When Mg2CdHgSe4 (Pm) ((100) biaxial strain, ε = +0.5%) is calculated with r²SCAN, the energy relative to the unstrained structure is 0.276 meV/atom and the average of the two in-plane principal stresses (tension taken as positive) is 0.302 GPa.